First-principles data

W2IrRu (Cmmm) / HISS (remark: doubtful) / ⟨v_F⟩: 7.288 10⁵ m/s
Ag2In (C2/m), on the lattice of Mg2In / GGA-PBEsol (remark: doubtful) / ⟨v_F⟩: 11.09 10⁵ m/s
ScInGaAl (Pmmm) / DFT-LDA (remark: doubtful) / ⟨v_F⟩: 5.870 10⁵ m/s
AlSb (P63/mmc) / TM / ⟨v_F⟩: 8.549 10⁵ m/s / relative energy vs. the sphalerite-type polymorph: 75.09 meV atom⁻¹
AgZn3 (I4/mmm) / HSE03+SOC (remark: doubtful) / ⟨v_F⟩: 10.52 10⁵ m/s
NiAs-type ScTe (P63/mmc), +2% uniaxial strain along [1-100] / AM05 (remark: doubtful) / ⟨v_F⟩: 2.842 10⁵ m/s
ScZrRh2 (P4/mmm) / r²SCAN (remark: doubtful) / ⟨v_F⟩: 3.823 10⁵ m/s
TiPd (P4/nmm) / HSE (remark: doubtful) / ⟨v_F⟩: 2.948 10⁵ m/s
LaSn2Sb (P4/mmm) / GGA-PBEsol (remark: doubtful) / ⟨v_F⟩: 6.423 10⁵ m/s
SnP3 (Pmm2) / HSE (remark: doubtful) / ⟨v_F⟩: 9.281 10⁵ m/s
ordered PtIn0.5Ga0.5 (P4/mmm) / r2SCAN+SOC (remark: doubtful) / ⟨v_F⟩: 7.254 10⁵ m/s
BaPtCuZn (R3m) / GGA-PBEsol (remark: doubtful) / ⟨v_F⟩: 4.670 10⁵ m/s
BaAgCuZn (R3m) / GGA-PBEsol (remark: doubtful) / ⟨v_F⟩: 5.445 10⁵ m/s
NiAuBi2 (P-3m1) / r2SCAN+rVV10 (remark: doubtful) / ⟨v_F⟩: 6.648 10⁵ m/s
HfGe (P63/mmc), initial structure: wurtzite / AM05 (remark: doubtful) / ⟨v_F⟩: 4.925 10⁵ m/s
Ti2MoNi (P4/mmm) / GGA-PBEsol (remark: doubtful) / ⟨v_F⟩: 2.769 10⁵ m/s
RuAgZn2 (P4/mmm), on the lattice of RuCuZn2 / GGA-PBEsol (remark: doubtful) / ⟨v_F⟩: 5.457 10⁵ m/s
RhPt3 (Pm-3m) / GGA-PBEsol (remark: doubtful) / ⟨v_F⟩: 3.204 10⁵ m/s
IrPt (P4/mmm) / r2SCAN+rVV10 (remark: doubtful) / ⟨v_F⟩: 4.401 10⁵ m/s
MgAg2Sn (P4/mmm) / GGA-PBEsol (remark: doubtful) / ⟨v_F⟩: 10.61 10⁵ m/s
NiIr3 (Pm-3m) / r²SCAN / ⟨v_F⟩: 4.667 10⁵ m/s / near-E_F spin polarization: -9.43 % / largest atomic spin magnetic moment: 0.875 μB
ZrInSi2 (P4/mmm) / HSE (remark: doubtful) / ⟨v_F⟩: 6.510 10⁵ m/s
Al2In (C2/m) / PBEsol+D3(BJ) (remark: doubtful) / ⟨v_F⟩: 13.60 10⁵ m/s
CaCd2In (Fm-3m) / r²SCAN (remark: doubtful) / ⟨v_F⟩: 10.93 10⁵ m/s